First-principles data

A sheet of HfVS4 in P2/m (1 layer) was studied in PBE+D3(BJ), where its mean distance to the closest neighbouring atom equals 2.418 Å, its geometric thickness (center to center of the outermost atoms) equals 2.978 Å, its lattice constant a equals 3.415 Å and its cell length b equals 5.929 Å. Within GGA-PBEsol, the (10-10) surface of δ-AuSn in P63/mmc (7.5 Å film) is found to have a mean distance to the closest neighbouring atom of 2.777 Å, a film thickness measured between the outermost atomic centers of 5.790 Å and a min. internuclear distance of 2.768 Å. a (100)-oriented In2GaN3 surface in I-4m2 (3.4 Å film) was studied in GGA-PBE, where its mean distance to the closest neighbouring atom equals 1.966 Å, its film thickness measured between the outermost atomic centers equals 4.900 Å and its min. internuclear distance equals 1.860 Å. Within r2SCAN+rVV10, a 2D sheet of Mo2Te3S in Cm (1 layer) is found to have a mean distance to the closest neighbouring atom of 2.562 Å, a geometric thickness (center to center of the outermost atoms) of 3.732 Å, a lattice constant a of 3.441 Å and a cell length b of 5.947 Å. Within PBE+D3(BJ), a 2D sheet of GaS in R3m (1 layer) is found to have a mean distance to the closest neighbouring atom of 2.343 Å, a geometric thickness (center to center of the outermost atoms) of 4.641 Å and a lattice constant a of 3.587 Å. a (001)-oriented ZnPt surface in P2_13 (7.3 Å film) was studied in GGA-PBEsol, where its mean distance to the closest neighbouring atom equals 2.535 Å, its film thickness measured between the outermost atomic centers equals 5.645 Å and its min. internuclear distance equals 2.485 Å. a (001)-oriented wolframite NiWO4 surface (4.9 Å film) was studied in GGA-PBEsol (remark: not the ground state), where its mean distance to the closest neighbouring atom equals 1.799 Å, its film thickness measured between the outermost atomic centers equals 4.220 Å and its min. internuclear distance equals 1.779 Å. a (010)-oriented Pt2Mo-type VNi2 surface in Immm (3.5 Å film) was studied in GGA-PBEsol, where its mean distance to the closest neighbouring atom equals 2.382 Å, its film thickness measured between the outermost atomic centers equals 1.726 Å and its min. internuclear distance equals 2.382 Å.